Simulation summary

At the r²SCAN+U level, nickel manganese oxide (Ni13MnO14) [P-1] shows a crystal density of 6.67 g/cc and a ΔE vs. competing phases of 5 meV/atom.
According to r2SCAN meta-GGA, SnGeF8 [C2/m] has an E_form of -2.57 eV atom⁻¹.
At the r2SCAN meta-GGA level, alpha-samarium(III) sulfide shows a bulk modulus K of 83 GPa.
At the the study of doping limits (r²SCAN, against HSE06's band edges) level, HfSb2O7 [C2/c] shows a p-type pinning energy relative to the VBM of 2.34 eV.
According to the study of a defect (r²SCAN, against HSE06's band edges), the point defect Ag_i in monocalcium aluminate [P21/m] has a formation energy of the defect with the Fermi level at mid-gap, under growth conditions that favour it of 4.49 eV and a silver interstitial defect formation energy relative to the pure element, with the Fermi level at midgap of 4.49 eV.
According to r2SCAN meta-GGA, AlTaO4 [C2/m] has an E_form of -3.20 eV atom⁻¹.
At the HSE06 hybrid DFT level, PdSb18Te9 [P2/m] shows a theoretical band gap of 0.00 eV.
At the r2SCAN meta-GGA level, Ti7Rh10Ga3 [C2/m] shows a cell volume per atom of 14.5 A^3/atom.
At the DFT (PBEsol) level, Sr2ThIr8PbGe6Si2 [P4/mmm] shows a bulk modulus K of 134 GPa.
At the r2SCAN meta-GGA level, Li2ZnSiS4 [Pc] shows a total magnetic moment per atom of 0.00 Bohr magnetons per atom.
According to r²SCAN+U+rVV10, thulium iron garnet (Tm3Fe5O12) has a bulk modulus K of 178 GPa.
At the r²SCAN+rVV10 level, gallium vanadium iodide (GaVI3) [R3c] shows an energy of the next band above the CBM at the same k-point, relative to the CBM of 0.19 eV, a minimum splitting between the top two valence bands near the VBM of 0.00 eV, an effective hole mass mh* along the direction of smallest mass of 6.16 m₀, a largest principal effective mass of holes of 7.97 m₀, an energy separation between the VBM and the opposite-spin valence band edge of 0.57 eV and a splitting between the top two valence bands at the VBM of 0.25 eV.
At the r²SCAN+rVV10 level, intermetallic KCu2Au3 [P6/mmm] shows an E_form of -0.12 eV atom⁻¹.
At the HSE06 hybrid DFT level, silver beryllium aluminum sulfide (AgBe2AlS4) [I-4] shows a theoretical minimum direct energy gap of 3.80 eV.
At the vdW-DF-cx level, arsenic(III) sulfide [R-3m] shows an E_form of -0.14 eV atom⁻¹. In the lab, As2S3 (orpiment, P21/c) shows a formation enthalpy of -88.7 kJ/mol, or -0.184 eV/atom (single crystal, 298 K).
According to r²SCAN+rVV10, Zn2Sb(BO3)3 [C2/c] has an electron effective mass for density of states calculations of 0.67 m₀, a hole DOS mass of 10.56 m₀, a minimum CB to CB+1 separation ΔE_min around the CBM of 0.70 eV, a minimum directional electron effective mass of 0.54 m₀, a maximum directional electron effective mass of 1.11 m₀ and an abs(Ec↑ − Ec↓) of 0.00 eV.
At the r2SCAN meta-GGA level, Ca2WTeO8 [Pnc2] shows a bulk modulus K of 96 GPa.
According to r2SCAN meta-GGA, the (010) facet of TiTaVIr3Ge2Bi [Cm] has a work function Φ of 4.34 eV.
According to r2SCAN meta-GGA, the (001) surface of Co9Ga8Sb2 [I4/mmm] has a work function Φ of 4.38 eV.
According to r²SCAN+U, NiPtO3 [P21/c] has a theoretical band gap of 1.80 eV.
At the r2SCAN meta-GGA level, Mg6As3P [Ia-3] shows a total magnetic moment per atom of 0.00 Bohr magnetons per atom.
According to r²SCAN+U, lanthanum magnesium hafnium oxide (La2MgHfO6) [R-3] has an E_form of -3.71 eV atom⁻¹.
At the r2SCAN meta-GGA level, intermetallic Fe2Co9Ru [P-3m1] shows a crystal density of 9.06 g/cc, a ΔE vs. competing phases of 106 meV/atom, an energy of cohesion of 4.81 eV atom⁻¹ and a N(EF) of 0.63 per eV per atom.
At the r2SCAN meta-GGA level, manganese iron vanadium nitride (Mn15FeV4N20) [P4/m] shows a cell volume per atom of 9.1 A^3/atom.